La6Cu3Ni (space group Amm2) | MACE-MPA-0 (machine-learned potential) (remark: doubtful: the cell and its end members may not have kept one structure) | ΔE_mix vs. I4/mmm La3Cu2 and I4/mmm La3Ni2 3.507 meV per atom